DFT results

Zr2TiVN4 [P3m1, no. 156], at the lattice parameters of Zr2TiNbN4 by DFT-PBEsol → ρph(300 K) in the ab plane 151.7 uOhm cm, phonon-induced electrical resistivity in the c direction at 300 K 38.67 uOhm cm, electron-phonon coupling constant λ 0.740, electron mean free path at 300 K 2.062 nm